Computed values

Task: estimate the DFT (PBEsol) result for Ga$_{2}$AsBi (P3m1, trigonal).
Answer: average volume per atom 27.1 Å^3/atom

Task: estimate the Stillinger-Weber (force field) result for Zn$_{7}$S$_{5}$Se$_{2}$ (I-4m2, tetragonal).
Answer: bulk modulus 82 GPa

Task: estimate the PBE+D3 result for Al$_{3}$PAs$_{2}$ (P3m1, trigonal) (+3% shear strain between [11-20] and [0001]).
Answer: average electron effective mass 0.33 m0

Task: estimate the DFT (PBE) result for CuInGeS$_{4}$ (I-4, tetragonal) (-1.2% biaxial strain in the (001) plane).
Answer: out-of-plane strain ε$_{⊥}$ for the (001) orientation 1.360 %

Q: What does MACE-MPA-0 (machine-learned potential) give for TiNbO4 (I-4m2)?
A: The average volume per atom is 12.5 Å^3/atom.

Q: What does DFT (PBE) give for Cs$_{2}$ZrWCl$_{6}$ (P-3m1, trigonal) (remark: without LO-TO splitting)?
A: The highest Γ-point phonon frequency is 266 cm⁻¹.

Q: What does SevenNet-l3i5+D3(BJ) (machine-learned potential) give for HfZrGe$_{2}$O$_{8}$ (I-4, tetragonal)?
A: The bulk modulus is 220 GPa.

Q: What does DFT (PBEsol) give for In$_{2}$GaAlO$_{6}$ (Cm, monoclinic) (remark: doubtful)?
A: The hole effective mass (harmonic mean over directions) is 2.598 m0.